At the r2SCAN level, Au$_3$MnPd$_6$ (Pbam, orthorhombic) shows a total magnetic moment per atom of 0.00 μB per atom.